Simulation summary

Q: What does HISS give for an O vacancy near the interface of amorphous HfO2 on amorphous InGa3Zn2O8 (0.1 Å into the amorphous HfO2 from interface 2, at a site bonded to 2 Hf + 1 In + 1 Zn) (remark: one site in one model; a metastable level in HSE06; not converged with the cell's size; the same calculation in HSE06 missed its lab check)?
A: The +1/0 trap level above the valence band edge of amorphous InGa$_{3}$Zn$_{2}$O$_{8}$ is 3.24 eV.